When tetragonal WCoPt2 (space group I4/mmm) (AFM, alternating (110) planes) is calculated with SOGGA11 (remark: doubtful: it includes the strain energy of another functional's geometry), the energy relative to the ferromagnetic start is -0.88 meV per Co atom. When orthorhombic Co6Ga5Ge (space group Cmmm) (AFM, alternating (001) planes) is calculated with OFR2 (remark: doubtful: it includes the strain energy of another functional's geometry), the energy relative to the ferromagnetic start is 0.10 meV per Co atom. We ran HSE06 on orthorhombic Co3Zn2B2 (space group Cmmm) (NM calculation) and found that its energy relative to the ferromagnetic start is 651.0 meV per Co atom. When orthorhombic TaCo5 (space group Cmmm) (AFM, alternating (100) planes) is calculated with r2SCAN (remark: doubtful: it includes the strain energy of another functional's geometry), the energy relative to the ferromagnetic start is 194.1 meV per Co atom. We ran r2SCAN+rVV10 on CoPtBr6 (space group C2/m) (no spin) and found that its energy relative to the ferromagnetic start is 801.0 meV per Co atom. When monoclinic La2Co2SiGeP2 (space group P21/m) (AFM, alternating (010) planes) is calculated with HISS (remark: doubtful: it includes the strain energy of another functional's geometry), the energy relative to the ferromagnetic start is 113.4 meV per Co atom. When monoclinic Nb2CoAl4 (space group Cm) (AFM, alternating (001) planes) is calculated with HSE06 (remark: doubtful: it includes the strain energy of another functional's geometry), the energy relative to the ferromagnetic start is -1.48 meV per Co atom. We ran HSE06 on CsCl-type cobalt monosilicide (AFM, alternating (001) planes) (remark: doubtful: it includes the strain energy of another functional's geometry) and found that its energy relative to the ferromagnetic start is 203.4 meV per Co atom.